Computed values

transition-state theory on rev-vdW-DF2//r2SCAN+rVV10 predicts that the reaction O-[C3H9Si]* + Ru(EtCp)2 → O-Ru(EtCp)* + [C3H9Si]EtCp (Ru(EtCp)2 = bis(ethylcyclopentadienyl)ruthenium) at a full inhibitor layer of (dimethylamino)trimethylsilane (bound by SiMe3(NMe2) + H* → SiC3H9* + C2H7N; 2.5 per nm²), less one molecule per cell, on α-cristobalite SiO$_{2}$(101) with 4.9 Q³ silanols per nm² (1.63 nm² cell, gas at 10 Pa) (remark: not checked against measurements; a higher saddle may lie on the way; from a constrained structure, not a true saddle; the separated products may be too high; with estimated vibrations) has a log10 of net reaction events per site per second at 150 °C, disregarding competing reactions of -38.0, a log10 of net reaction events per site per second at 250 °C, disregarding competing reactions of -31.4 and a log10 of net reaction events per site per second at 350 °C, disregarding competing reactions of -26.9.

transition-state theory on rev-vdW-DF2//r2SCAN+rVV10 gives the reaction Hf(NMe2)4 → C8H23HfN4* + H* (by C-H scission; Hf(NMe2)4 = tetrakis(dimethylamido)hafnium) on bare WC(0001), ending in W (0.88 nm² cell, gas at 10 Pa) (remark: this method missed its lab check on sticking probabilities; crowded by its periodic images) a log10 of net reaction events per site per second at 150 °C, disregarding competing reactions of 4.1, a log10 of net reaction events per site per second at 250 °C, disregarding competing reactions of 4.1, a log10 of net reaction events per site per second at 350 °C, disregarding competing reactions of 4.0 and a log10 of net reaction events per site per second at 450 °C, disregarding competing reactions of 4.0.

transition-state theory on rev-vdW-DF2//r2SCAN+rVV10 gives the reaction HfCp2Me2 → Hf(C5H5)Me2* + C5H5* (HfCp2Me2 = bis(cyclopentadienyl)dimethylhafnium) on TiN (100), bare (1.16 nm² cell, gas at 10 Pa) (remark: this method missed its lab check on sticking probabilities; the product can fall back, so it assumes a further step that takes 1 s) a log10 of net reaction events per site per second at 150 °C, disregarding competing reactions of -8.7, a log10 of net reaction events per site per second at 250 °C, disregarding competing reactions of -7.7, a log10 of net reaction events per site per second at 350 °C, disregarding competing reactions of -8.4 and a log10 of net reaction events per site per second at 450 °C, disregarding competing reactions of -9.1.

transition-state theory on rev-vdW-DF2//r2SCAN+rVV10 gives the reaction Hf(NMe2)4 → Hf(NMe2)3* + NMe2* (Hf(NMe2)4 = tetrakis(dimethylamido)hafnium) at a full inhibitor layer of hexafluoroacetylacetone (enol) (bound by Hhfac → C5HO2F6* + ½ H2; 2.7 per nm²) on clean (111) surface of copper (1.48 nm² cell, gas at 10 Pa) (remark: not checked against measurements; from a constrained structure, not a true saddle; the inhibitors move aside, over an unknown barrier; the product can fall back, so it assumes a further step that takes 1 s; with estimated vibrations) a log10 of net reaction events per site per second at 150 °C, disregarding competing reactions of -35.3, a log10 of net reaction events per site per second at 250 °C, disregarding competing reactions of -32.1 and a log10 of net reaction events per site per second at 350 °C, disregarding competing reactions of -29.9.

transition-state theory on optB88-vdW//r2SCAN+rVV10 predicts that the reaction aniline → NHPh* + H* (by N-H scission) on NiSi(010) without adsorbates, in the Pnma convention that takes b as the shortest axis (1.13 nm² cell, gas at 10 Pa) (remark: r2SCAN+rVV10 missed its lab check on sticking probabilities; assumes that the H is carried off; the slab has a lower form) has a log10 of net reaction events per site per second at 150 °C, disregarding competing reactions of 3.9, a log10 of net reaction events per site per second at 250 °C, disregarding competing reactions of 4.4, a log10 of net reaction events per site per second at 350 °C, disregarding competing reactions of 4.3 and a log10 of net reaction events per site per second at 450 °C, disregarding competing reactions of 4.0.

transition-state theory on r2SCAN+rVV10 gives the reaction SiPh(OMe)3 → SiPh(OMe)2* + OMe* (SiPh(OMe)3 = trimethoxy(phenyl)silane) on amorphous HfO$_{2}$ with 6.7 OH per 100 Å² of surface (1.19 nm² cell, gas at 10 Pa) (remark: this method missed its lab check on sticking probabilities; a lower path may exist; a proton moves first, over the path's highest saddle; includes a surface proton's move; one patch of a glass that a learned potential made; other bonds change too; the product can fall back, so it assumes a further step that takes 1 s) a log10 of net reaction events per site per second at 150 °C, disregarding competing reactions of 1.0, a log10 of net reaction events per site per second at 250 °C, disregarding competing reactions of -1.0, a log10 of net reaction events per site per second at 350 °C, disregarding competing reactions of -3.5 and a log10 of net reaction events per site per second at 450 °C, disregarding competing reactions of -5.3.

transition-state theory on r2SCAN+rVV10 predicts that the reaction MeSO3H → O3SMe* + H* (by O-H scission, opening one of the surface's Si-N bonds; MeSO3H = methanesulfonic acid) on a-Si$_{3}$N$_{4}$ slab terminated by NH$_{2}$ (4.3 nm⁻²) and NH (4.3 nm⁻²) (1.16 nm² cell, gas at 10 Pa) (remark: this method missed its lab check on sticking probabilities; a higher saddle may lie on the way; its edge-sharing tetrahedra may be unusually reactive; one patch of a glass that a learned potential made; the product can fall back, so it assumes a further step that takes 1 s; the slab has a lower form; with estimated vibrations) has a log10 of net reaction events per site per second at 150 °C, disregarding competing reactions of 1.3, a log10 of net reaction events per site per second at 250 °C, disregarding competing reactions of -1.5, a log10 of net reaction events per site per second at 350 °C, disregarding competing reactions of -3.4 and a log10 of net reaction events per site per second at 450 °C, disregarding competing reactions of -4.8.

transition-state theory on optB88-vdW//r2SCAN+rVV10 gives the reaction triazole → C2H3N3* (with its ring open; triazole = 1,2,4-triazole) on clean (110) surface of tungsten (1.13 nm² cell, gas at 10 Pa) (remark: r2SCAN+rVV10 missed its lab check on sticking probabilities; with estimated vibrations) a log10 of net reaction events per site per second at 150 °C, disregarding competing reactions of 4.5, a log10 of net reaction events per site per second at 250 °C, disregarding competing reactions of 4.4, a log10 of net reaction events per site per second at 350 °C, disregarding competing reactions of 4.4 and a log10 of net reaction events per site per second at 450 °C, disregarding competing reactions of 4.4.

transition-state theory on r2SCAN+rVV10 gives the reaction Hf(NMe2)4 → Hf(NMe2)3* + NMe2* (Hf(NMe2)4 = tetrakis(dimethylamido)hafnium) at a full inhibitor layer of acetic acid (bound by AcOH → C2H3O2* + ½ H2; 7.6 per nm²), less one molecule per cell, on bare Ru(0001) (1.57 nm² cell, gas at 10 Pa) (remark: not checked against measurements; a surface atom is drawn up, over an unknown barrier; from a constrained structure, not a true saddle; the final products' energy is unknown; with estimated vibrations) a log10 of net reaction events per site per second at 150 °C, disregarding competing reactions of -56.1, a log10 of net reaction events per site per second at 250 °C, disregarding competing reactions of -46.7 and a log10 of net reaction events per site per second at 350 °C, disregarding competing reactions of -40.2.

transition-state theory on optB88-vdW//r2SCAN+rVV10 gives the reaction O-H* + HfCl4 → O-HfCl3* + HCl at a full inhibitor layer of (dimethylamino)trimethylsilane (bound by SiMe3(NMe2) + H* → SiC3H9* + C2H7N; 2.5 per nm²) on a-Si$_{2}$N$_{2}$O (NH$_{2}$: 1.7 nm⁻², OH: 3.4 nm⁻², NH: 3.4 nm⁻²) (1.18 nm² cell, gas at 10 Pa) (remark: not checked against measurements; from a constrained structure, not a true saddle; its edge-sharing tetrahedra may be unusually reactive; one patch of a glass that a learned potential made; the slab has a lower form; with estimated vibrations) a log10 of net reaction events per site per second at 150 °C, disregarding competing reactions of -22.0, a log10 of net reaction events per site per second at 250 °C, disregarding competing reactions of -18.0 and a log10 of net reaction events per site per second at 350 °C, disregarding competing reactions of -15.4.

transition-state theory on rev-vdW-DF2//r2SCAN+rVV10 gives the reaction GeCl4 → GeCl3* + Cl* on amorphous Al2O3 with 7.2 OH per nm² (1.11 nm² cell, gas at 10 Pa) (remark: this method missed its lab check on sticking probabilities; a lower path may exist; a product has no bond to the surface, and might desorb; includes a surface proton's move; one patch of a glass that a learned potential made; the product can fall back, so it assumes a further step that takes 1 s; the saddle may be that of another motion; the slab has a lower form; with estimated vibrations) a log10 of net reaction events per site per second at 150 °C, disregarding competing reactions of -3.3, a log10 of net reaction events per site per second at 250 °C, disregarding competing reactions of -5.1, a log10 of net reaction events per site per second at 350 °C, disregarding competing reactions of -6.5 and a log10 of net reaction events per site per second at 450 °C, disregarding competing reactions of -7.5.

transition-state theory on rev-vdW-DF2//r2SCAN+rVV10 predicts that the reaction Ru(EtCp)(NC4H4) → RuC11H13N(H)* (in which the surface's O-H bond parts, with what it took from the surface in brackets; Ru(EtCp)(NC4H4) = (ethylcyclopentadienyl)(pyrrolyl)ruthenium) on amorphous TiO2 with 4.1 OH per nm² (1.46 nm² cell, gas at 10 Pa) (remark: this method missed its lab check on sticking probabilities; no saddle was found; one patch of a glass that a learned potential made; the product can fall back, so it assumes a further step that takes 1 s) has a log10 of net reaction events per site per second at 150 °C, disregarding competing reactions of 1.2, a log10 of net reaction events per site per second at 250 °C, disregarding competing reactions of -0.1, a log10 of net reaction events per site per second at 350 °C, disregarding competing reactions of -2.5 and a log10 of net reaction events per site per second at 450 °C, disregarding competing reactions of -4.2.

transition-state theory on r2SCAN+rVV10 gives the reaction Hf(NMe2)4 → Hf(NMe2)3* + NMe2* (Hf(NMe2)4 = tetrakis(dimethylamido)hafnium) at a full inhibitor layer of aniline (bound by aniline → C6H6N* + ½ H2; 4.3 per nm²), less one molecule per cell, on NiAl (110), bare (0.92 nm² cell, gas at 10 Pa) (remark: not checked against measurements; a structure isn't fully relaxed; a surface atom is drawn up, over an unknown barrier; crowded by its periodic images; from a constrained structure, not a true saddle; the final products' energy is unknown; with estimated vibrations) a log10 of net reaction events per site per second at 150 °C, disregarding competing reactions of -30.1, a log10 of net reaction events per site per second at 250 °C, disregarding competing reactions of -25.7 and a log10 of net reaction events per site per second at 350 °C, disregarding competing reactions of -22.6.